Crystal & Symmetry & System & Functional & Result \\
\hline
sodium tungstate & Fd$\bar{3}$m & at a pressure of 5 GPa & PBE & calculated E$_g$ 5.12 eV \\
CdHgSeTe & R3m & +3% biaxial strain in the (0001) plane & Stillinger-Weber (force field) & ΔE vs. the undeformed cell 14.09 meV per atom; mean in-plane stress σ$_∥$ (positive = tensile) 2.394 GPa \\